| crystal | symmetry | case | method | result |
|---|---|---|---|---|
| BaMgAg2In | I-4m2, No. 119 | - | GGA-PBEsol | density of electronic states g(E) within roughly 0.2 eV on either side of the Fermi level 0.566 states/eV per atom |
| L12 VCo3 | - | W dopant on a Co site (W_Co), 1 in every 24 substituted | N12 | substitutional energy 1.03 eV |
| KTlO(010) slab | C2/m, No. 12 | 7.2 Å thin film | PBEsol+D3(BJ) | electron affinity χ 1.90 eV |
| Tl3OAt(11-20) slab | P6_3/mmc, No. 194 | 10.8 Å thin film | GGA-PBEsol | electron affinity χ 3.42 eV |
| Na2LiTlCl6 | R3 | neutral Na-on-Tl antisite, 40-atom cell | r2SCAN+D3(BJ)-ATM | total spin moment per cell 2 Bohr magnetons; highest spin moment of any atom 0.460 Bohr magnetons |
| GaAl3As3Sb | P3m1 | (11-20) surface, 10.2 Å film | r²SCAN | ionization potential (IP) 5.26 eV |
| Ga12Al6O2N13As3 | P3, No. 143 | pair in the far arrangement | GGA-PBEsol | density of electronic states g(E) within roughly 0.4 eV on either side of the Fermi level 0.116 states/eV per atom |
| TaMo | P4/nmm, No. 129 | neutral Mo-on-Ta antisite defect (Mo_Ta) (next to 5 Mo and 9 Ta), Ta-rich limit, 32-atom supercell | GGA-PBEsol | formation energy E_f 0.28 eV |